Computed values

compound  symmetry  case  method  remark  result  measured
SrAg2PbCl6  R-3  -1.5% uniaxial strain along [1-100]  DFT-PBEsol  without LO-TO splitting  highest phonon wavenumber at q = 0 (without LO–TO splitting) 228 cm^-1  -
Mg4IrPtAl2  P-6m2  -  PET-OMat-S (machine-learned potential)  -  bulk modulus B 91 GPa  -
HfTi2MoN4  P3m1  -  MACE-MPA-0 (machine-learned potential)  -  enthalpy of formation -1.3 eV per atom  -
cobalt diselenide  Pnnm  on the lattice of CoTe2  DFT-HSE06  -  net magnetization 0.3 μ_B/atom  -
KAgMgS2  P2/c  -  AM05  -  calculated smallest direct gap 2.489 eV  -
Co2PtPdSi2  P4mm  -  vdW-DF3-opt1  -  electronic DOS in a window of about ±0.2 eV centered on the Fermi energy 0.748 states/eV per atom  -
Ag2HgGeS4  I-42m  -  GLLB-SC  -  calculated E_g 1.1 eV  -
vanadium pentasulfide  P2_1/m  -  r2SCAN+D3(BJ)  without LO-TO splitting  highest phonon wavenumber at q = 0 (without LO–TO splitting) 562 cm^-1  -
FrNS3  R3m  -  DFT-PBEsol  -  frequency of the lowest Γ-point optical mode (negative values denote imaginary frequencies) 63.73 cm^-1  -
LuGa3Al2P6  P3m1  -  DFT (LDA)  -  atomic volume 21 Å³/atom  -
PdAgCu  P3m1  -  DFT-PBEsol  -  electronic DOS in a window of about ±0.2 eV centered on the Fermi energy 0.404 states/eV per atom; avg. Fermi velocity v_F 7.471 10⁵ m/s; modulus of rigidity (Hill average) 54.48 GPa; modulus of elasticity (Hill average) 146.8 GPa; second-order elastic constant C11 248.8 GPa; second-order elastic constant C12 118.8 GPa  -
hexagonal diamond silicon  -  +1% uniaxial strain along [0001], other dimensions held  DFT-HSE06  -  calculated smallest direct gap 1.796 eV  unstrained Si (phase not stated): smallest direct gap 3.4 eV (4 K)